DFT results

Within PET-OMat-S (machine-learned potential), Hf₂SSe₂Te₃Zr (Cm) (remark: doubtful: it includes the strain energy of another functional's geometry) is found to have an alloy formation enthalpy from the Cm parent compounds Hf₂ZrSSe₅ and Hf₂ZrSTe₅ of 2.264 meV per atom.